Computed values

formula & symmetry & case & functional & remark & largest long-lived d-shell local moment in the paramagnetic state [μB] & largest instantaneous d-shell magnetic moment [μB] \\
\hline
Mn$_3$Rh$_2$Se$_8$ & C2/m, No. 12 & iron on the manganese site (Fe$_{Mn}$) (site 1 of 2), 1 out of 6 & PBEsol+DMFT & not the ground state & 4.409 & 4.463 \\
Co8Al7W & Fd-3m & far pair & PBEsol+DMFT & - & 0.334 & 1.386 \\